Computed values

[DFT (PBEsol)] CaAg2Se2 in P-3m1, No. 164: c13 = 43.08 GPa, c33 = 90.07 GPa, c44 = 25.54 GPa, ν_H = 0.326, longitudinal wave speed c_L in a polycrystal = 3.886 km/s, isotropic aggregate V_S = 1.973 km/s
[BEEF-vdW] NbMo3S7Se in Pm, neutral Mo interstitial, 24-atom cell (remark: doubtful: the cells may differ in a second way, such as a distortion that only some of them made, so their differences needn't come from the stated change): near-Fermi-level density of states (DOS, window half-width ≈ 0.4 eV) = 0.257 states/eV per atom
[DFT (PBEsol)] (110)-oriented ScPdAuZn surface in F-43m, No. 216, 11.3-Å-thick slab: surface energy = 1.3 J m-2
[SG4] ordered In0.5Al0.5P0.75As0.25 in Cm, No. 8: calculated largest energy gap near the Fermi level = 0.970 eV, calculated HOMO-LUMO energy gap ΔE_HL = 0.970 eV